| compound | symmetry | system | method | remark | result |
|---|---|---|---|---|---|
| TaNbW2S4Se4 | #187 | +1.6% biaxial strain in the (0001) plane | GFN1-xTB (tight binding) | without LO-TO splitting | highest phonon wavenumber at q = 0 (without LO–TO splitting) 344 cm-1 |
| CsMnH3 | #221 | - | DFT-PBEsol | - | average electron effective mass 0.32 m0 |